Computed values

| compound | symmetry | case | method | result |
|---|---|---|---|---|
| Al2NP | P-4m2 | - | PBEsol | D(E) averaged from about 0.2 eV below to about 0.2 eV above E$_F$ 0.103 states/eV per atom; VRH shear modulus G 59.36 GPa; E$_{Hill}$ 153.7 GPa; elastic modulus C$_{11}$ 196.8 GPa; elastic modulus C$_{12}$ 80.70 GPa; elastic modulus C$_{13}$ 101.7 GPa |
| SrFeNO2 | P4/mmm | at 5 GPa | PBE | D(E) averaged from about 0.2 eV below to about 0.2 eV above E$_F$ 0.395 states/eV per atom; spin polarization near the Fermi level -2.12 %; maximum site-projected spin moment 2.124 μ_B |
| CTeZn$_3$ | Pmmm | P = 16 GPa | r2SCAN+D3(BJ) | D(E) averaged from about 0.2 eV below to about 0.2 eV above E$_F$ 0.194 states/eV per atom |
| MnFe7 | Cmmm | +0.5% biaxial strain in the (010) plane | LDA (VWN) | D(E) averaged from about 0.2 eV below to about 0.2 eV above E$_F$ 1.082 states/eV per atom; spin polarization near the Fermi level 42.04 %; maximum site-projected spin moment 2.139 μ_B |